DFT results

In experiments on CuI (F-43m), the band gap is 2.95 eV (298 K). In experiments on CuI (cubic, F-43m), the density is 5.62 g/cm³. Calculations on copper iodide (CuI) in C2/m with HSE06+D3 yield a theoretical minimum direct band gap of 2.79 eV, a calculated density of 6.32 g/cc and an energy relative to the most stable decomposition products of 35 meV/atom.
Calculations on Cd2(AsO4)F in C2/c with HSE yield a theoretical minimum direct band gap of 3.89 eV.
Calculations on Ti2N2IBr in Pmm2 with HSE yield a theoretical minimum direct band gap of 0.63 eV.
Experiment gives HgBr2 (Cmc21) a band gap of 3.5 eV and a density of 5.92 g/cm³ (specific gravity). With HSE06+D3, we obtain for mercuric bromide (HgBr2) in Cmc21 a theoretical minimum direct band gap of 3.47 eV, a calculated density of 6.37 g/cc and an energy relative to the most stable decomposition products of -133 meV/atom.
Calculations on Ca2Fe2N3 in C2/m with r²SCAN yield a theoretical minimum direct band gap of 0.91 eV.
With r²SCAN, we obtain for KGe3TaO9 in P-6c2 a theoretical minimum direct band gap of 4.53 eV.
Experimentally, NaCN (cubic, Fm-3m) has a density of 1.6 g/cm³. Calculations on low-temperature orthorhombic sodium cyanide in Pmmn with HSE yield a theoretical minimum direct band gap of 7.09 eV, a calculated density of 1.67 g/cc and an energy relative to the most stable decomposition products of 186 meV/atom.
Calculations on LiBa2Cd2As3 in P63/mmc with HSE yield a theoretical minimum direct band gap of 1.04 eV.
With HSE, we obtain for SrGaI5 in I-4 a theoretical minimum direct band gap of 3.32 eV, a calculated density of 4.11 g/cc and an energy relative to the most stable decomposition products of 53 meV/atom.
Calculations on calcium metavanadate (CaV2O6) in C2/m with HSE yield a theoretical minimum direct band gap of 4.44 eV.
Calculations on Cs2Pb2Si4O11 in Fmm2 with r²SCAN yield a theoretical minimum direct band gap of 4.01 eV.
With HSE, we obtain for BaSn(BO3)F in Pm a theoretical minimum direct band gap of 3.35 eV.
With HSE, we obtain for strontium nitride chloride (Sr2NCl) in R-3m a theoretical minimum direct band gap of 2.88 eV.
Calculations on PbBe2N2 in I4/mcm with HSE yield a theoretical minimum direct band gap of 0.70 eV.
Calculations on lithium nitride (Li3N) in Fm-3m with HSE yield a theoretical minimum direct band gap of 5.70 eV.
With HSE, we obtain for Au2XeSe in P4/nmm a theoretical minimum direct band gap of 1.20 eV.
With HSE, we obtain for Al2HfO5 in P2/m a theoretical minimum direct band gap of 4.96 eV.
With HSE, we obtain for Be(OH)F in Pmn21 a theoretical minimum direct band gap of 8.18 eV.
Calculations on lithium gallium hydride (LiGaH4) in P21/c with r2SCAN+rVV10 yield a theoretical minimum direct band gap of 2.92 eV.
Calculations on RbPN2 in I-42d with HSE yield a theoretical minimum direct band gap of 4.62 eV.
With r²SCAN, we obtain for Sb3AsO6 in P-1 a theoretical minimum direct band gap of 3.69 eV.
Calculations on LiCu3O2 in Ibam with HSE yield a theoretical minimum direct band gap of 2.01 eV, a calculated density of 5.66 g/cc and an energy relative to the most stable decomposition products of 9 meV/atom.
With HSE, we obtain for CuMgAsSe4 in I-4 a theoretical minimum direct band gap of 1.42 eV.
With HSE, we obtain for SrMnZnAs2 in P3m1 a theoretical minimum direct band gap of 1.30 eV.